Simulation summary

When a ferroelectric o-phase (Pca21) Hf0.5Zr0.5O2 (111) layer between two grounded Ru (0001) contacts (6 cation planes thick, ordered alloy, hcp Ru strained to fit the film, abrupt single-domain model, polarization counted from cubic fluorite, with Mo in place of all the outermost cations and 1 O added for each outermost cation at its top interface) is calculated with LDA on r2SCAN+rVV10 geometries (remark: not checked against measurements), the energy per unit area for upward polarization relative to downward is -0.78 J/m2. When a shorted ferroelectric capacitor with P4mm KNbO3(001) meeting the terminal Ru plane of RuAl(001) at both interfaces (16 cation planes thick, ending in NbO2 below and KO above, CsCl-type RuAl strained to fit the film, abrupt single-domain model) is calculated with LDA on r2SCAN+rVV10 geometries (remark: not checked against measurements; the electrode is strained by up to 5.8%), the energy per unit area for upward polarization relative to downward is 0.04 J/m2.